{"compound": "amorphous InGaZnO4", "system": "O atom (bonded to 2 In, 1 Ga and 1 Zn; 3.23 Å from the defect) at an O vacancy holding two H (charge +2; as one H on metal and a hydroxyl; the missing O was bonded to 1 In and 2 Ga; nearest metals Ga at 1.9 Å, Ga at 2.1 Å, In at 2.3 Å, Zn at 2.9 Å and Zn at 3.1 Å)", "method": "r2SCAN meta-GGA", "remark": "not checked against measurements; a learned potential made the glass; includes a lasting rearrangement of the glass; without the cell's charged background, about 0.2 eV higher per unit of positive charge; with the core hole its sign may differ", "initial-state O 1s binding energy relative to the average for oxygen in the defect-free film [eV]": -0.41, "initial-state oxygen 1s core-electron binding energy minus that of the same atom without the defect [eV]": -0.12}